formula, case, method, atoms-in-molecules (AIM) charge on Mo in the ground state [e], "Mo Bader charge (core-hole state, incl. hole charge) [e]", spread of initial-state Mo 3d5/2 binding-energy shifts over like sites (maximum minus minimum) [eV]
pristine Mo(110), "surface Mo atom (bonded to 10 Mo, and to S of the adsorbate; level with the adsorbate-free surface's top heavy atom; one of 4 alike) beside adsorbed atomic S, surface coverage 0.89 nm⁻²", r2SCAN on r2SCAN+rVV10 geometries, 0.17, -0.28, 0.05